[r2SCAN+rVV10] chlorinated monoclinic HfO2(-111) surface at a Cl coverage of 9.2 nm⁻², ligand transfer Cl* + Htfac → tfac* + HCl (tfac = trifluoroacetylacetonate), which hands tfac to a top Hf atom (originally bonded to 4 O and 3 Cl), 1.31 nm² slab cell (remark: includes the strain of a crowded layer): Bader charge of the reacting Hf atom in the activated complex = 2.69 e, Bader charge of the reacting Cl atom in the activated complex = -0.55 e, Bader charge of the reacting H atom in the activated complex = 0.46 e
[HSE06-D3(BJ)//r2SCAN+rVV10 with a CCSD(T) cluster correction] hydroxylated α-cristobalite SiO2(101) (single silanols, 4.9 OH/nm²), reaction O-Al(OMe)2* + H2O → O-Al(OH)(OMe)* + MeOH (co-reactant's ligand exchange; following O-H* + Al(OMe)3 → O-Al(OMe)2* + MeOH; the grafted Al is bonded to one O and one OH of the surface), A_cell = 1.63 nm² (remark: r2SCAN+rVV10 missed its lab check on barriers; the path ends above the lowest product, and the step's own rise may be far lower): effective activation barrier E_eff (maximum height of any state above any preceding state, desorption included) = 2.03 eV